{"compound": "tetragonal NaSn", "space_group": "P4/mmm, no. 123", "method": "phonons alone in r²SCAN, at 300 K", "electron MFP at 300 K from r²SCAN [nm]": 5.8}
{"compound": "tetragonal Ag2KS4V", "space_group": "I-42m, no. 121", "method": "DFT (r2SCAN)", "density ρ [g/cm3]": 3.84, "formation energy with respect to competing phases [meV atom⁻¹]": 17, "crystal binding energy relative to isolated atoms [eV/atom]": 3.67}
{"compound": "LiGaS2", "space_group": "Pna21", "method": "r²SCAN's harmonic phonons, and in part a learned potential's expansion of a structure that it relaxed and DFT didn't", "ΔEg(ZPR) with r²SCAN phonons [meV]": -254, "Eg(300 K) − Eg(static) with r2SCAN phonons [meV]": -459, "temperature derivative of the energy gap at T ≈ 300 K, with r²SCAN phonons [meV/K]": -1.073}
{"compound": "LaAu5", "space_group": "F-43m", "method": "DFT-PBEsol", "phonon-limited resistivity along the most conductive direction at 300 K [μΩ cm]": 46.38, "electrical resistivity anisotropy ratio (max/min)": 1.00, "resistivity due to phonon scattering at 77 K, calculated with Ziman's formula [μΩ cm]": 10.66, "phonon-limited TCR at 300 K [% per K]": 0.339, "Drude relaxation time at 300 K [fs]": 8.1, "plasma frequency (PBEsol) [eV]": 3.61}